Computed values

At the r2SCAN+U level, LiMgVF7 (C2) shows a formation energy of -3.31 eV per atom.
According to r2SCAN+rVV10, BaTl3Cl5 (I4/mmm) has a formation energy of -1.78 eV per atom.
According to r2SCAN+rVV10, CdLaAs2 (P2_1/m) has a formation energy of -0.90 eV per atom.
Measurements on FeO(OH) (goethite, Pnma) find a formation enthalpy of -559.33 kJ/mol (298.15 K). According to DFT-r2SCAN, iron oxyhydroxide (Imm2) has a formation energy of -1.32 eV per atom.
At the r2SCAN+U level, AlCoO3 (R3c) (no spin) shows a formation energy of -2.29 eV per atom.
According to r2SCAN+rVV10, TcKF4 (P2_1/c) has a formation energy of -2.54 eV per atom.
Experimentally, OsSe2 (Pa-3) has a formation enthalpy of -120.1 kJ/mol (298.15 K). At the HSE06+D3 level, osmium diselenide (Pnnm) shows a formation energy of -0.40 eV per atom.
At the r2SCAN+rVV10 level, bismuth orthoborate (R3m) shows a formation energy of -2.00 eV per atom.
At the DFT-PBE level, SrIn2P2 (P63/mmc) shows a formation energy of -0.62 eV per atom.
At the r2SCAN+U level, CsCrS2O8 (C2/m) shows a formation energy of -1.94 eV per atom.
At the DFT-r2SCAN level, LaMn2Ga2 (I4/mmm) shows a formation energy of -0.37 eV per atom.
According to DFT-HSE06, BiBaK (P-62m) has a formation energy of -0.79 eV per atom.
At the DFT (LDA) level, MnVAs (P-62m) shows a formation energy of -0.34 eV per atom.
At the DFT-r2SCAN level, cesium lithium sulfate (P6_3) shows a formation energy of -2.05 eV per atom.
At the r2SCAN+rVV10 level, Rb3Bi2Br9 (R3) shows a formation energy of -1.32 eV per atom.
According to DFT-r2SCAN, BeBa2H6 (C2) has a formation energy of -0.51 eV per atom.
According to DFT-r2SCAN, CaMnAs2 (P4/nmm) has a formation energy of -0.88 eV per atom.
At the PBE0 level, NaAlF4 (Cmcm) shows a formation energy of -3.50 eV per atom.
According to DFT-r2SCAN, Sn3Pd2CoY3 (P-62m) has a formation energy of -0.82 eV per atom.
According to DFT-r2SCAN, MnCaP2 (Amm2) has a formation energy of -0.95 eV per atom.
According to HSEsol, barium titanium sulfide (P6_3mc) has a formation energy of -1.90 eV per atom.
According to DFT-r2SCAN, Be20Co2Mo (Fd-3m) has a formation energy of -0.12 eV per atom.
According to DFT-r2SCAN, Bi4CdLa2 (P-4m2) (no spin) has a formation energy of -0.76 eV per atom.
At the DFT-r2SCAN level, Lu2BaS4 (Cmcm) shows a formation energy of -2.40 eV per atom.